Computed values

Formula	Space group	Theory	Result
NiSnTeO6	P-31c, trigonal	r2SCAN+U	mean atoms-in-molecules (AIM) charge on Ni 1.36 e; mean atoms-in-molecules (AIM) charge on Sn 2.65 e; mean atoms-in-molecules (AIM) charge on Te 3.47 e; mean atoms-in-molecules (AIM) charge on O -1.25 e
NaTlPtO4	Imma	DFT (r2SCAN)	average atomic basin volume of sodium from Bader analysis 9.6 Å^3; average atomic basin volume of thallium from Bader analysis 17.6 Å^3; average atomic basin volume of platinum from Bader analysis 13.0 Å^3; average atomic basin volume of oxygen from Bader analysis 14.5 Å^3
Sc3As2	Pnma, orthorhombic	DFT (r2SCAN)	Sc 3d partial density of states at the Fermi level per eV per Sc atom 0.87; As 4s partial density of states at the Fermi level per eV per As atom 0.006; As 4p partial density of states at the Fermi level per eV per As atom 0.054
Rb3Y3HfS8	R-3m, rhombohedral	r2SCAN+rVV10	electron effective mass m_n* (density of states) 0.66 m0; effective density of states in the conduction band at room temperature 1.4e+19 cm⁻³; gap to the next-higher conduction band 0.26 eV; effective mass (holes) 0.90 m0; effective hole mass for density of states calculations 2.1 m0; 300 K effective density of valence-band states N_V 7.7e+19 cm⁻³
elpasolite Cs2KScCl6	Fm-3m, cubic	r2SCAN+rVV10	shear elastic modulus 11.0 GPa; modulus of elasticity in tension 28.5 GPa; lateral contraction ratio ν 0.29; density ρ 2.96 g/cm³; hydrostatic bulk modulus 22.9 GPa; universal anisotropy index A^U 2.3
Cs2TiTe2S	C2/m	r2SCAN+rVV10	E above hull 40 meV atom⁻¹; cohesive energy 3.73 eV atom⁻¹; density ρ 3.93 g/cm³; formation energy with SOC -1.302 eV atom⁻¹
Sr5InS6	C2/m, monoclinic	r2SCAN+rVV10	average atomic basin volume of strontium from Bader analysis 18.7 Å^3; average atomic basin volume of indium from Bader analysis 21.8 Å^3; average atomic basin volume of sulfur from Bader analysis 34.0 Å^3
LaCuAl	Pnma, orthorhombic	DFT (r2SCAN)	(ρλ)_max (worst transport axis) 29.1 ×10⁻¹⁶ Ω m²
Al2PuAmO6	Cm, monoclinic	DFT (r2SCAN)	total magnetic moment per atom 1.10 Bohr magnetons per atom
lithium niobite	R3m, rhombohedral	r2SCAN shifted to the HSE06 gap	computed absorption onset energy minus bandgap 0.00 eV; direct absorption onset at α = 10 μm⁻¹ 2.73 eV; direct optical absorption coefficient α at λ = 589 nm 0.00 per μm; ideal solar cell efficiency for a 0.5 μm thick absorber with direct absorption only 13.4 %
AgMnV2O7	C2, monoclinic	r2SCAN+U	bulk elastic modulus 85 GPa
Zr(C2O4)(OH)2	C2/c, monoclinic	hybrid DFT (HSE06)	computed band-gap energy 5.07 eV